1. HgZn<sub>3</sub>Te<sub>4</sub> (space group R3m), Br<sub>Te</sub> (site 4 of 4), 1 in every 16 substituted: DFT (LDA) (remark: doubtful: it includes the strain energy of another functional's geometry) ΔE<sub>sub</sub> 0.44 eV
2. CsNaPo (space group P4/nmm), (100) surface, 8.0 Å film: hybrid DFT (HSE06) computed E<sub>gap</sub> 1.86 eV
3. Mg<sub>3</sub>Cd<sub>3</sub>S<sub>2</sub>Se<sub>4</sub> (space group P3m1), Sb<sub>Cd</sub> (next to 3 S and 1 Se), 1 in every 12 substituted: hybrid DFT (HSE06) (remark: doubtful) computed widest gap in the density of states around E<sub>F</sub> 1.012 eV
4. ScRhZn4 (space group F-43m): r2SCAN+D3(BJ)-ATM computed widest gap in the density of states around E<sub>F</sub> 0.497 eV, computed E<sub>LUMO</sub> − E<sub>HOMO</sub> 0.497 eV